First-principles data

PBEsol predicts that SrFeSn<sub>2</sub>Ge (No. 107) has a min. optical phonon freq. at Γ (imag. as negative) of 71.36 cm⁻¹.
LDA predicts that Cs<sub>3</sub>NbO<sub>4</sub> (No. 121) has an electron effective mass of 0.51 m_e.
optB88-vdW gives TaNbCo3Ni3 (Amm2) a N(E) within ~0.2 eV of E<sub>F</sub> of 0.751 states/eV per atom, a spin polarization near E<sub>F</sub> of -21.79 % and a maximum site-projected spin moment of 0.195 μ_B.
PET-OMat-S (machine-learned potential) predicts that Si<sub>3</sub>P<sub>4</sub> (No. 215) (in the unit cell of Si<sub>3</sub>As<sub>4</sub>) has a bulk elastic modulus of 35 GPa.